According to LDA, YLaO3 in P2/m has a heat of formation of -3.85 eV per atom.

According to PET-OMat-S (machine-learned potential), ZnNiLa2 in Amm2 (at 3 GPa) has a cell volume per atom of 23.8 Å³/atom.

According to PBEsol, ordered K0.5Li0.5GaS2 in I-4 has a θ_D from elastic constants of 258.8 K.

According to revTPSS, LuS2 in C2/m has a calculated E_gap of 1.99 eV.